Simulation summary

Within r2SCAN+rVV10, a free-standing Hf₀.₅Zr₀.₅O₂ slab (parent phase: tetragonal P42/nmc, orientation: (112), cation layers: 8) (indexed on a 3.6 × 3.6 × 5.2 Å cell, Hf and Zr in alternate planes, with 1 NH3 taken up on each face per 37 Å² cell) (remark: not checked against measurements; it may have no barrier to the lower form; sensitive to the arrangement of H; only metastable) is found to have an interlayer spacing between cation layers 1 and 2 (numbered from the surface with the higher vacuum level) of 1.648 Å, an interlayer spacing between cation layers 2 and 3 (numbered from the surface with the higher vacuum level) of 1.885 Å, an interlayer spacing between cation layers 3 and 4 (numbered from the surface with the higher vacuum level) of 1.789 Å, an interlayer spacing between cation layers 4 and 5 (numbered from the surface with the higher vacuum level) of 1.844 Å, an interlayer spacing between cation layers 5 and 6 (numbered from the surface with the higher vacuum level) of 1.792 Å and an interlayer spacing between cation layers 6 and 7 (numbered from the surface with the higher vacuum level) of 1.930 Å.

a free-standing (111) slab of polar orthorhombic (Pca21) HfO₂ with 10 cation layers (polar axis c, with 1 × (F⁻ added on the positive face and O replaced by F on the negative face) per 45 Å² cell) was studied in r2SCAN+rVV10 (remark: not checked against measurements), where its cation interlayer distance d_1,2, counted from the positive polar face equals 2.942 Å, its cation interlayer distance d_2,3, counted from the positive polar face equals 2.937 Å, its cation interlayer distance d_3,4, counted from the positive polar face equals 2.939 Å, its cation interlayer distance d_4,5, counted from the positive polar face equals 2.939 Å, its cation interlayer distance d_5,6, counted from the positive polar face equals 2.939 Å and its cation interlayer distance d_6,7, counted from the positive polar face equals 2.939 Å.